r2SCAN+rVV10 gives the band of the umbrella of CH3 bonded to C (one mode per cell) at the reacting site after the step Si-H* + Si(nPr)Cl3 → Si-Si(nPr)Cl2* + HCl on Si(100)-(2×1), with one H on each dimer atom (1.2 nm² cell) (remark: the product may have lower forms) a harmonic vibrational wavenumber ν̃ of 1393 1/cm. RPBE at r2SCAN's lattice gives a C-on-Si substitution adjacent to a B-on-Si substitution in alpha-quartz SiO$_2$ (charge 0, C1 symmetry, local vibrational mode: the 2nd highest of 6) (remark: its lab check passed, but had no case like this) an ω$_{harm}$ of 1323 1/cm.